First-principles data

Q: What does DFT-r2SCAN give for an As vacancy–F complex in the interface region of Al2O3 on the As-terminated (001) surface of GaAs (0.7 Å into the GaAs from interface 1, the upper As-terminated (001) face of GaAs against Al2O3) (remark: one site in one model; one charge is only metastable; its depth differs with its charge; the same calculation in HSE06 missed its lab check)?
A: The +2/0 CTL relative to the GaAs VBM is -0.42 eV and the +1/0 CTL relative to the GaAs VBM is -1.16 eV.